Computed values

At the r²SCAN level, a (110) slab of tetragonal ordered CuGa0.5Al0.5Te2 (No. 82) shows a surface energy γ of 0.38 J m⁻².
At the r²SCAN level, the (101) surface of La3IrSn (Pnma) shows a surface energy γ of 0.79 J m⁻².
According to r²SCAN, a (0001) slab of trigonal Sc2V4O9 (No. 165) has a surface energy γ of 1.53 J m⁻².
At the r²SCAN+rVV10 level, a (010) slab of monoclinic AgZnGaTe3 (No. 8) shows a surface energy γ of 0.38 J m⁻².
According to r²SCAN, the (20-21) surface of ThMnCo4 (P-6m2) has a surface energy γ of 1.98 J m⁻².
According to r²SCAN, a (101) slab of tetragonal ZnInAlSe4 (No. 82) (remark: may be polar) has a surface energy γ of 0.46 J m⁻².
At the r²SCAN level, a (01-15) slab of rhombohedral TaNi4Al3 (No. 166) (no spin) shows a surface energy γ of 2.05 J m⁻².
At the r²SCAN+rVV10 level, a (130) slab of orthorhombic Sc4TeS2 (No. 63) shows a surface energy γ of 0.88 J m⁻².